Simulation summary

H interstitial in amorphous In-Hf-O (In:Hf = 5:1), charge state q = -1, hydroxyl with r(O–In) = 2.25, 2.28, 2.55 Å and r(H···O) = 1.65 Å to the next O by r2SCAN (remark: a learned potential made the glass; this method's wavenumbers just missed their lab check) -> harmonic vibrational frequency of the O-H stretch 3158 1/cm, interatomic distance of the O–H bond 0.992 Å, Bader charge on H 0.60 e
interstitial H in amorphous In-Mg-Zn oxide (In:Mg:Zn = 3:1:2), charge +1, as a hydroxyl whose O is bonded to Mg at 2.06 Å, In at 2.20 Å, In at 2.29 Å, with the next O 1.84 Å from H by r2SCAN (remark: a learned potential made the glass; this method's wavenumbers just missed their lab check) -> harmonic vibrational frequency of the O-H stretch 3340 1/cm, interatomic distance of the O–H bond 0.984 Å, Bader charge on H 0.62 e
hydrogen interstitial (H_i) in low-density amorphous InGaZnO<sub>4</sub>, density 5.24 g/cc, charge state q = +1, hydroxyl with r(O–Zn) = 2.00, 2.06, 2.11 Å and r(H···O) = 1.76 Å to the next O by r2SCAN (remark: a learned potential made the glass; this method's wavenumbers just missed their lab check) -> harmonic vibrational frequency of the O-H stretch 3275 1/cm, interatomic distance of the O–H bond 0.987 Å, Bader charge on H 0.61 e
H interstitial in amorphous In-Ge-O (In:Ge = 5:1), charge state q = +1, hydroxyl with r(O–In) = 2.16, 2.22, 2.24 Å and r(H···O) = 1.76 Å to the next O by r2SCAN (remark: a learned potential made the glass; this method's wavenumbers just missed their lab check) -> harmonic vibrational frequency of the O-H stretch 3362 1/cm, interatomic distance of the O–H bond 0.983 Å, Bader charge on H 0.62 e
H interstitial in amorphous In-La-O (In:La = 5:1), charge +1, hydroxyl O bonded to In at 2.16 and 2.51 Å and La at 2.94 Å, next O at 1.93 Å from H by r2SCAN (remark: a learned potential made the glass; this method's wavenumbers just missed their lab check) -> harmonic vibrational frequency of the O-H stretch 3462 1/cm, interatomic distance of the O–H bond 0.979 Å, Bader charge on H 0.58 e
H interstitial in amorphous In-Sn-O (In:Sn = 5:1), -1 charge state, OH with O bonded to In×2 (2.12/2.16 Å), d(H···O) = 1.58 Å to the next O by r2SCAN (remark: a learned potential made the glass; this method's wavenumbers just missed their lab check) -> harmonic vibrational frequency of the O-H stretch 2840 1/cm, interatomic distance of the O–H bond 1.006 Å, Bader charge on H 0.59 e
H_i defect in amorphous In-Sn-Zn oxide, cation ratio In:Sn:Zn = 1:1:1, +1 charge, hydroxyl H on an O linked to Zn at 2.09 Å and In at 2.16, 2.27 Å, next O at 1.81 Å from H by r2SCAN (remark: a learned potential made the glass; this method's wavenumbers just missed their lab check) -> harmonic vibrational frequency of the O-H stretch 3328 1/cm, interatomic distance of the O–H bond 0.986 Å, Bader charge on H 0.60 e
interstitial H in amorphous Al-Sn-Zn oxide (Al:Sn:Zn = 1:2:4), charge -1, as a hydroxyl whose O is bonded to Zn at 1.97 Å, Sn at 2.10 Å, with the next O 1.81 Å from H by r2SCAN (remark: a learned potential made the glass; this method's wavenumbers just missed their lab check) -> harmonic vibrational frequency of the O-H stretch 3368 1/cm, interatomic distance of the O–H bond 0.981 Å, Bader charge on H 0.60 e
H interstitial in amorphous In-Sb-O (In:Sb = 5:1), charge state q = +1, hydroxyl with r(O–In) = 2.16, 2.20, 2.41 Å and r(H···O) = 1.62 Å to the next O by r2SCAN (remark: a learned potential made the glass; this method's wavenumbers just missed their lab check) -> harmonic vibrational frequency of the O-H stretch 2980 1/cm, interatomic distance of the O–H bond 1.002 Å, Bader charge on H 0.63 e
H_i defect in amorphous In-Ga-Mg oxide, cation ratio In:Ga:Mg = 1:1:1, Q = +1, μ<sub>3</sub>-hydroxo, r(Mg–O) = 2.10, 2.34 Å, r(In–O) = 2.12 Å, shortest r(H···O′) = 1.9 Å by r2SCAN (remark: a learned potential made the glass; this method's wavenumbers just missed their lab check) -> harmonic vibrational frequency of the O-H stretch 3418 1/cm, interatomic distance of the O–H bond 0.982 Å, Bader charge on H 0.59 e
interstitial H in amorphous SnO2, charge -1, as a hydroxyl whose O is bonded to Sn at 2.08 Å, Sn at 2.09 Å, with the next O 1.24 Å from H by r2SCAN (remark: a learned potential made the glass; this method's wavenumbers just missed their lab check) -> harmonic vibrational frequency of the O-H stretch 1549 1/cm, interatomic distance of the O–H bond 1.113 Å, Bader charge on H 0.63 e
interstitial H atom in amorphous InGaSnZnO of composition In:Ga:Sn:Zn = 2:1:1:2, +1 charge, hydroxyl H on an O linked to Sn at 2.12 Å and In at 2.28, 2.37 Å, next O at 1.45 Å from H by r2SCAN (remark: a learned potential made the glass; this method's wavenumbers just missed their lab check) -> harmonic vibrational frequency of the O-H stretch 2433 1/cm, interatomic distance of the O–H bond 1.031 Å, Bader charge on H 0.63 e